HfTaS2Se2 in P2/m, sheet, 1-layer-thick film
functional: PET-OMAD-S (machine-learned potential)
remark: doubtful: it includes the strain energy of another functional's geometry
formation enthalpy: -1.17 eV atom⁻¹